Computed values

formula; space group; system; functional; total spin moment ms of the cell [Bohr magnetons]; largest atomic spin magnetic moment [Bohr magnetons]
SnGe11Si2; Cm; neutral Si vacancy (site 1 of 2), 42-atom cell; r²SCAN; 0.000; 0.000